Task: estimate the r2SCAN result for Nb5Te (space group Cmmm).
Answer: absorption of a small sphere in water (400 to 700 nm) 11 μm²/μm³ and absorption of a small sphere in water (700 to 1350 nm) 3.4 μm²/μm³